DFT results

Y5Ni2As [Fmmm], neutral Y interstitial, 32-atom cell, from the pure elements
functional: PET-MAD-S 1.6 (machine-learned potential)
formation energy: 3.4 eV